Crystal  Space group  Functional  Remark  Formation energy from the elements [eV per atom]
monoclinic ordered Ga0.75Al0.25As0.25Sb0.75  Cm, monoclinic  DFT-r2SCAN  -  -0.28
rhombohedral ZnMnNiY  R3m, rhombohedral  DFT-PBEsol  -  -0.10
WMo2O8  P-3m1  r2SCAN+rVV10  -  -2.07
K2TlCl3  Immm  DFT-r2SCAN  -  -1.88
cubic NiPt7  Fm-3m, cubic  rMS-RPBEl  -  -0.05
cubic Cu5Sc  F-43m, cubic  DFT (LDA)  -  -0.17
monoclinic Y4Te3Se3S  C2, monoclinic  TM  -  -1.69
hexagonal CuW  P6_3/mmc, hexagonal  r2SCAN+SOC  -  1.22
cubic PbCl3  Fm-3m, cubic  vdW-DF3-opt2  doubtful: it includes the strain energy of another functional's geometry  -0.86
ScAgSe2  P-421m  SCAN  doubtful: it includes the strain energy of another functional's geometry  -1.22
triclinic Ga3In3SeS2Te3  P1, triclinic  DFT (LDA)  doubtful: it includes the strain energy of another functional's geometry  -0.35
NbCu3  P63/mmc  DFT-PBEsol  -  0.15
Ba2Ni3  P-3m1  LAK  doubtful: it includes the strain energy of another functional's geometry  0.08
rhombohedral perovskite NiLaO3  -  DFT-r2SCAN  -  -2.49
tetragonal Al4Ir5Ta  P4/mmm, tetragonal  DFT-PBEsol  -  -0.89
WPt2  Immm  OFR2  -  -0.35